Calculated properties

With PBEsol, we obtain for the (11-20) CuCo surface (space group P-6m2, hexagonal) (3.7-Å-thick slab) a density of states within about 0.2 eV of the Fermi level of 1.188 states/eV per atom, a spin polarisation near the Fermi level of -64.69 % and a largest spin moment on one atom of 1.974 μB.
Calculations on FeHfCu6Sb4 (space group I4mm, tetragonal) with WC (remark: doubtful: it includes the strain energy of another functional's geometry) yield an energy of mixing from Cu3FeSb2 and Cu3HfSb2 in the P4mm structure of 24.61 meV/atom.
With PBEsol, we obtain for the (10-10) surface of Ti (space group P6/mmm) (18.5 Å film) a work function of 3.53 eV. Experiment gives Ti (P63/mmc) a work function of 4.1 eV (approximate value, photoelectric threshold).
With PBEsol, we obtain for Lu substituting for Na (Lu_Na) (next to 4 Hg and 4 Na) in HgNa3 (space group I4/mmm, tetragonal) (site fraction 1/24) (remark: doubtful) a substitution energy of 0.37 eV.
Calculations on the (110) Sc2CN surface (space group P4/mmm, tetragonal) (11.5-Å-thick slab) with PBEsol yield a work function of 4.21 eV.
Calculations on Ge substituting for Bi (Ge_Bi) (next to 1 Al and 3 In) in InAlPBi (space group Pm, monoclinic) (site fraction 1/8) with r2SCAN yield a lattice constant a of 6.193 Å, a lattice constant b of 4.230 Å, a lattice constant c of 8.528 Å, a mean distance from the doped site to its 4 nearest neighbours of 2.573 Å and a change in volume per atom of -1.998 %.
Calculations on Hf2Al3NbC6 (space group C2) with optB88-vdW (remark: doubtful: it includes the strain energy of another functional's geometry) yield an energy of mixing from Hf5NbC6 and Al5NbC6 in the C2/m structure of 108.4 meV/atom.
With LDA, we obtain for ZrHfMgO5 (space group Amm2, orthorhombic) a calculated band gap of 4.44 eV.
Calculations on GaAl3PSb3 (space group Amm2, orthorhombic) with PBEsol yield a volume of 26.9 Å³/atom.
With PBEsol, we obtain for the (010) MoW2Ge3Si3 surface (space group Cm, monoclinic) (9.3-Å-thick slab) (remark: doubtful: it includes the strain energy of another functional's geometry) a surface energy of 2.23 J/m2.
Calculations on In2Sb2Se3Te3 (space group Imm2, orthorhombic) with PBEsol yield a lattice constant a of 4.207 Å, a lattice constant b of 5.938 Å, a lattice constant c of 21.95 Å, a density of 6.620 g/cm³, a mean distance to the nearest neighbour of 2.908 Å and a mean distance from Sb to its 6 nearest neighbours of 3.006 Å.
With PBE, we obtain for Au substituting for Ni in B20 NiSi (space group P213) (25% Au) a density of states within about 0.4 eV of the Fermi level of 0.398 states/eV per atom.